First-principles data

α-cristobalite SiO2(101) with 4.9 single silanols per nm², band of the Hf-N stretch of N bonded to two C and Hf (mixed with the skeletal bend at N bonded to two C and Hf; the lower in wavenumber of 2 such; one mode per cell) at the reacting site after the step Al-O-H* + Hf(NMe2)4 → Al-O-Hf(NMe2)3* + HNMe2 (earlier: AlMe3 monomer binds at O-H and loses Me as CH4, then H2O replaces the grafted group's Me with OH, releasing CH4 (twice)), 1.6 nm² cell | r2SCAN+rVV10 (remark: the product may have lower forms) | d_avg of the bonds involved in the stretching mode 2.118 Å | longitudinal interatomic force constant (Cartesian IFC) of the bond 12.2 eV/Å² | assigned motion's contribution to the vibrational band 39 %
non-crystalline Ga2O3, Ga atom (bonded to 4 O; 2.32 Å from the defect) at interstitial H (charge -1; as H on metal; nearest metals Ga at 1.6 Å, Ga at 2.3 Å, Ga at 3.0 Å, Ga at 3.1 Å and Ga at 3.2 Å) | HSE06 on r2SCAN geometries (remark: such values missed their lab check; a learned potential made the glass; usually not the lowest form at this charge) | ⁷¹Ga C_Q -18.8 MHz
O-vacancy defect near the interface of an amorphous Hf0.5Zr0.5O2 film on amorphous SiO2, 5.4 Å into the amorphous SiO2 from interface 1, total charge 0, reaction: Si-Si + H2 → Si-H + H-Si | r2SCAN + transition-state theory with a kT/h prefactor (remark: one path at one site in one model; the products have a lower arrangement; not checked against measurements) | log10 of the reverse-reaction rate per second with zero-point vibrational energy correction, 125 °C -7.7 | log10 of the reverse-reaction rate per second with zero-point vibrational energy correction, 400 °C 1.0
bare WC(0001), ending in W, ordered monolayer of the phosphonic acid C4H11O3P (R-PO(OH)2 → RPO3H* + ½ H2, R = butyl), 4.55 molecules per nm², 1 per cell | rev-vdW-DF2 (remark: this kind of calculation missed its lab check) | monolayer thickness (top atom of the uncoated surface to top atom of the molecules, excluding H) 7.4 Å
hydroxylated α-Al2O3(0001) termination with 15.3 μ-OH/nm², Cl atom (in Cl2Hf; bonded to Hf; one of 2 alike) of the adsorbed product of the step O-H* + O-HfCl3* → (O)2HfCl2* + HCl (earlier: HfCl4 binds at O-H and loses Cl as HCl), coverage 0.73 per nm² | r2SCAN+rVV10 (remark: the product may have lower forms) | internuclear distance of the chlorine-hafnium bond 2.48 Å | height above the topmost non-hydrogen atom of the adsorbate-free surface 2.8 Å
HfZrO4 (space group Pc), Al on Hf's site next to W on Hf's site, polar orthorhombic phase, Hf and Zr in alternate (001) planes, charge 0, spin 1/2, about C1 symmetry, nucleus: O with 1 W at 2.04 Å, 2 Zr at 2.15 to 2.34 Å and 1 Hf at 2.31 Å, 2.04 Å from the atom with the most spin | r2SCAN on HSE06 geometries (remark: in a test radical the isotropic part was over 25% off the all-electron value) | ¹⁷O isotropic hyperfine coupling constant -3.91 MHz | anisotropic ¹⁷O hyperfine coupling constant b (A∥ = a + 2b) -4.96 MHz
amorphous oxide of In and Zn in the atomic ratio 1:2, O atom (bonded to 2 In and 2 Zn at 1.97 to 2.34 Å), defect-free, quenched sample 7 | r²SCAN (remark: such values missed their lab check; a learned potential made the glass; the sign means little, as η is near 1) | electric quadrupole coupling constant C_Q of the O-17 nucleus 2.13 MHz | EFG asymmetry parameter η 0.95
one N atom on free-standing monolayer 1H-WS2 with two S vacancies, one in each face and as close as they can be, at the transition state for passing through | r2SCAN+rVV10 (remark: bonds of the sheet break open) | total spin magnetic moment 1 Bohr magnetons
non-crystalline In–Ga–Zn oxide with [In]:[Ga]:[Zn] = 5:1:3, O atom (neighbours In at 2.08 Å (which has 4 O), In at 2.09 Å (5 O), In at 2.10 Å (6 O); 3.45 Å from the defect) at an O vacancy holding one H (charge 0; as H on metal; the missing O was bonded to 2 In and 2 Zn; nearest metals Zn at 2.0 Å, In at 2.1 Å, In at 2.1 Å, Zn at 3.2 Å and Zn at 3.5 Å) | LAK on r2SCAN geometries (remark: not checked against measurements; a learned potential made the glass; it may ionize in a larger cell; this form is never the stable one in HSE06) | isotropic hyperfine interaction constant of the ¹⁷O nucleus -49.7 MHz | principal value of A(¹⁷O) with the smallest magnitude -41.0 MHz | principal ¹⁷O HFCC (middle in magnitude) -41.2 MHz | largest-magnitude principal value of the ¹⁷O hyperfine tensor -66.8 MHz
non-crystalline In–Ga–Zn oxide with [In]:[Ga]:[Zn] = 2:1:3, O atom (bonded to 1 In, 1 Ga and 2 Zn; 3.95 Å from the defect) at an O vacancy (charge +2; the missing O was bonded to 3 In and 1 Zn; nearest metals In at 2.1 Å, In at 2.4 Å, In at 2.7 Å, Zn at 2.8 Å and Zn at 3.4 Å) | r²SCAN (remark: not checked against measurements; a learned potential made the glass; includes a lasting rearrangement of the glass; without the cell's charged background, about 0.2 eV higher per unit of positive charge; with the core hole its sign may differ) | initial-state O 1s core-level shift (CLS) from the mean O binding energy in the defect-free film 0.34 eV | initial-state O 1s core-level binding energy shift relative to the same atom in the defect-free structure 0.10 eV
a Ge vacancy near the interface of SiO2 on Ge(001), 0.8 Å into the Ge from interface 1, at a site bonded to 2 Ge + 2 O | HSE06 (remark: one site in one model; a nearby site is lower; a lower state of another sort isn't counted; includes a wider rearrangement of the stack; the carrier is trapped on other atoms nearby; not converged with the cell's size; this method missed its lab check) | effective U for charge state -1 0.29 eV
aluminum-doped tetragonal ZrO2 (space group P42/nmc) with Al on 12.5% of its cation sites and compensating vacancies on 3.12% of its O sites, clamped to the polar phase's (111) plane at 0% biaxial strain, in its own lowest orientation, one quasi-random Zr28Al4O62 cell | r2SCAN+rVV10 (remark: not checked against measurements; the tetragonal cell is distorted, and is tetragonal only on average) | short lattice constant of the pseudocubic cell 5.046 Å | median of the three pseudocubic lattice parameters 5.084 Å | longest pseudocubic lattice constant 5.194 Å